First-principles data

Formula & Space group & Method & Remark & Mixing enthalpy with respect to Cm TaSn$_2$S$_3$Se$_3$ and Cm TaSn$_2$S$_3$Te$_3$ [meV per atom] \\
\hline
TaSn$_2$S$_3$TeSe$_2$ & Cm, no. 8 & HSE06+D3(BJ) & doubtful: it includes the strain energy of another functional's geometry & -1.454 \\